{"compound": "ZnCd3As4O14", "space_group": "C2", "method": "HSE06", "remark": "doubtful: the cell and its end members may not have kept one structure", "energy of mixing from Zn2As2O7 and Cd2As2O7 in the C2/c structure [meV/atom]": 5.043}
{"compound": "triclinic Zn3CdAs4O14", "space_group": "P1, no. 1", "method": "HSE06", "remark": "doubtful: the cell and its end members may not have kept one structure", "energy of mixing from Zn2As2O7 and Cd2As2O7 in the C2/c structure [meV/atom]": 8.061}